Simulation summary

LDA gives Pd2GeSi (P21/m) a density of electronic states g(E) within roughly 0.2 eV on either side of the Fermi level of 0.285 states/eV per atom.